{"compound": "interstitial C near the interface of SiO2 on 4H-SiC(1-100)", "system": "0.6 Å into the amorphous SiO2 from interface 2, bonded to 1 C + 1 O at charge +2, bonded to 1 C + 2 Si at charge -2", "method": "HSE06", "remark": "one site in one model; one charge is only metastable; not converged with the cell's size; this method missed its lab check", "(-1/-2) charge transition level above the VBM of 4H-SiC [eV]": 3.39, "thermodynamic charge-transition level ε(-1/-2) below the conduction-band minimum of 4H-SiC [eV]": -0.25, "(-1/-2) charge transition level above the VBM of amorphous SiO₂ [eV]": 5.87, "energy from the -1/-2 transition level up to the amorphous SiO₂ CBM [eV]": 1.61}